Simulation summary

Within MS-B86bl, Sn₃Nb₂S₃Se₇ [P3m1, no. 156] (remark: doubtful: it includes the strain energy of another functional's geometry) is found to have a formation energy per atom of -0.4 eV atom⁻¹. MnNaSb₂ [P4/nmm, no. 129] was studied in DFT-PBEsol, where its formation energy per atom equals 0.0 eV atom⁻¹. Hf4Se [Pm-3m] was studied in DFT (LDA) (remark: doubtful: it includes the strain energy of another functional's geometry), where its formation energy per atom equals 0.1 eV atom⁻¹. In experiments on SnSe2 (P-3m1), the formation enthalpy is -125 kJ/mol, or -0.432 eV/atom (298 K). SnSe2 [Pa-3] was studied in r²SCAN+rVV10, where its formation energy per atom equals -0.2 eV atom⁻¹. K3BrI2 [Imm2] was studied in MS-PBEl, where its formation energy per atom equals -1.6 eV atom⁻¹. Within DFT-r2SCAN, Al₇NP₃As₃ [R3m, no. 160] is found to have a formation energy per atom of -0.6 eV atom⁻¹. Within PET-OMAD-S (machine-learned potential), AgSrGe₃ [I4mm, no. 107] is found to have a formation energy per atom of -0.3 eV atom⁻¹. HgBeGeSe₄ [I-4, no. 82] was studied in r²SCAN+D3(BJ) (remark: doubtful: it includes the strain energy of another functional's geometry), where its formation energy per atom equals -0.5 eV atom⁻¹. GaSeF [C2/m, no. 12] was studied in rev-vdW-DF2, where its formation energy per atom equals -1.4 eV atom⁻¹. OsSrF₆ [R-3m, no. 166] was studied in DFT-PBEsol, where its formation energy per atom equals -2.5 eV atom⁻¹. Within PET-MAD-S 1.6 (machine-learned potential), MgSc2Se2Te2 [C2] is found to have a formation energy per atom of -1.4 eV atom⁻¹. Within DFT-PBEsol, Lu3SbO3 [C2/m] is found to have a formation energy per atom of -2.8 eV atom⁻¹. Ag2GeS2Te [Cmc21] was studied in MS0 (remark: doubtful: it includes the strain energy of another functional's geometry), where its formation energy per atom equals -0.2 eV atom⁻¹. Within SCAN, Al₂NiMn [P4/mmm, no. 123] (remark: doubtful: it includes the strain energy of another functional's geometry) is found to have a formation energy per atom of -0.6 eV atom⁻¹. Al₅Co₄Mn [P4/mmm, no. 123] was studied in OFR2 (remark: doubtful: it includes the strain energy of another functional's geometry), where its formation energy per atom equals -0.5 eV atom⁻¹. Within DFT (LDA), Sc4Sb2BiP [P-3m1] (remark: doubtful: it includes the strain energy of another functional's geometry) is found to have a formation energy per atom of -1.0 eV atom⁻¹. Within MACE-MPA-0 (machine-learned potential), AlCoRuZr [F-43m, no. 216] is found to have a formation energy per atom of -0.6 eV atom⁻¹. AgH₄WNTe₄ [I-4, no. 82] was studied in rev-vdW-DF2, where its formation energy per atom equals -0.1 eV atom⁻¹. Tl₂La₄O [I4/mmm, no. 139] was studied in r²SCAN+D3(BJ)-ATM, where its formation energy per atom equals -1.2 eV atom⁻¹. Within MACE-MPA-0 (machine-learned potential), NiCoRu₂Sr₄Si₄ [Aem2, no. 39] is found to have a formation energy per atom of -0.5 eV atom⁻¹. Within DFT (LDA), KCoAu3C6N6 [P312] (remark: doubtful: it includes the strain energy of another functional's geometry) is found to have a formation energy per atom of 0.3 eV atom⁻¹. Within DFT-r2SCAN, Au2ZnSiS2Te2 [C2] is found to have a formation energy per atom of -0.3 eV atom⁻¹. Ga₃In₅As₈ [Pmm2, no. 25] (Pmm2 order with 38% unlike pairs) was studied in DFT-r2SCAN, where its formation energy per atom equals -0.4 eV atom⁻¹. Within r²SCAN+D3(BJ), Ga₃Al₉N₂ [P-3m1, no. 164] is found to have a formation energy per atom of -0.1 eV atom⁻¹. InNi₂Pt [I-4m2, no. 119] was studied in r²SCAN+rVV10 (remark: doubtful: it includes the strain energy of another functional's geometry), where its formation energy per atom equals -0.2 eV atom⁻¹. Within DFT-r2SCAN, Zn2SnSiSb4 [I-4] is found to have a formation energy per atom of -0.1 eV atom⁻¹. GaAu₂CoSc₄ [R-3m, no. 166] was studied in r²SCAN+rVV10, where its formation energy per atom equals -0.6 eV atom⁻¹.